Calculated properties

## Si–N bond cleavage by HF together with H3O⁺ in the silicon nitride cluster model Si(NH2)2(OH)-NHSiH3 in aqueous solution, 3 further explicit waters, etchant at 1 mol/L, its parts already together, an alternative to the lowest path found, associative path
LC-ωPBE-D3(BJ)/SMD//B3LYP-D4 results
remark: this method missed its lab check; ωB97M-V's Si-N barriers are far below those from measured etch rates
ΔG‡(25 °C, largest rise from reactants or any earlier minimum): 40.1 kJ/mol

## the aqueous cleavage of the Si-N bond of Si(NH2)3-N(SiH3)2 (a cluster model of silicon nitride) by HF2⁻ with NH4⁺, 3 further explicit waters, etchant at 1 mol/L, its parts already together, an alternative to the lowest path found, associative path
PBE0-D3(BJ)/SMD//B3LYP-D4 results
remark: this method missed its lab check; ωB97M-V's Si-N barriers are far below those from measured etch rates
ΔG‡(25 °C, largest rise from reactants or any earlier minimum): 106.3 kJ/mol

## aqueous reaction Zr(OH)3-OSi(OH)3 + F⁻ (Zr–O cleavage, Zr silicate cluster model), 3 further explicit waters, etchant at 1 mol/L, a path on which the metal first binds the new group
ωB97M-V/SMD//B3LYP-D4 results
remark: this method missed its lab check; the metal has fewer neighbors than in many solids, so may react far more easily than its film; the metal may hold too few waters; ωB97M-V's barriers on metals are below measured ones; forms with a further bridge, which can be much lower, were left out
ΔG‡(25 °C, largest rise from reactants or any earlier minimum): 50.7 kJ/mol
log10 of the reaction rate per bond in 1/s from the Eyring equation at 25 °C with 1 M etchant: 3.9

## aqueous cleavage of the Si-Si bond of SiF-Si at a corner of a ten-atom cage cut from silicon and capped with H, as on a (111) face (a cluster model of silicon) by water, 3 further explicit waters, in pure water, associative path
ωB97M-V/C-PCM//B3LYP-D4 results
remark: this method missed its lab check; a lower path may exist
ΔG‡(25 °C, largest rise from reactants or any earlier minimum): 113.0 kJ/mol
log10(k_Eyring/s⁻¹) per bond at 25 °C in pure water: -7.0

## the aqueous oxidation of the Si-Si bond of Si(SiH3)(OH)2-SiH3 (a cluster model of silicon) by H2O2, 3 further explicit waters, etchant at 1 mol/L, multistep oxidation
PBE0-D3(BJ)/SMD//B3LYP-D4 results
remark: this method missed its lab check
ΔG‡(25 °C, largest rise from reactants or any earlier minimum): 78.3 kJ/mol
log10 of the reaction rate per bond in 1/s from the Eyring equation at 25 °C with 1 M etchant: -0.9

## the aqueous cleavage of the Si-Si bond of Si(SiH3)(SnH3)(OH)-SiH3 (a cluster model of SiGeSn) by F⁻, 3 further explicit waters, etchant at 1 mol/L, associative path
ωB97M-V/C-PCM//B3LYP-D4 results
remark: this method missed its lab check
ΔG‡(25 °C, largest rise from reactants or any earlier minimum): 62.6 kJ/mol
log10 of the reaction rate per bond in 1/s from the Eyring equation at 25 °C with 1 M etchant: 1.8

## aqueous cleavage of the Ga-O bond of [Ga(OH)3-OSi(OH)3]⁻ (a cluster model of a silicate of Ga) by HF with H3O⁺, 3 further explicit waters, etchant at 1 mol/L, its parts already together, a path on which the metal first binds the new group
ωB97M-V/C-PCM//B3LYP-D4 results
remark: this method missed its lab check; the metal has fewer neighbors than in many solids, so may react far more easily than its film; the metal may hold too few waters; ωB97M-V's barriers on metals are below measured ones; forms with a further bridge, which can be much lower, were left out
ΔG‡(25 °C, largest rise from reactants or any earlier minimum): 32.1 kJ/mol
log10 k (Eyring, per bond, k in s⁻¹, 25 °C, 1 M preassociated etchant): 7.2

## the aqueous cleavage of the Ge-H bond of GeH(GeH3)2-H (a cluster model of germanium) by acid hydrolysis with H3O⁺, 3 further explicit waters, etchant at 1 mol/L, direct path with no adduct
ωB97M-V/C-PCM//B3LYP-D4 results
remark: this method missed its lab check; ωB97M-V's barriers for Ge and SiGe are far above those from measured etch rates
ΔG‡(25 °C, largest rise from reactants or any earlier minimum): 148.2 kJ/mol
log10 of the reaction rate per bond in 1/s from the Eyring equation at 25 °C with 1 M etchant: -13.2